gaseous Et2S2⁺, doublet, cation of: diethyl disulfide | ωB97X-D3(BJ) | q_Hirshfeld per CH3 group: 0.11 e | q_Hirshfeld per CH2 group: 0.13 e | Hirshfeld charge on each S atom: 0.26 e | net spin population on each CH3 unit in the Hirshfeld (stockholder) scheme: 0.02 | net spin population on each CH2 unit in the Hirshfeld (stockholder) scheme: 0.03 | Hirshfeld spin population on each S atom: 0.46
gaseous Me2SO2, name: dimethyl sulfone | ωB97X-D3(BJ) | q_Hirshfeld per CH3 group: 0.09 e | q_Hirshfeld(S): 0.47 e | Hirshfeld charge on each O atom: -0.33 e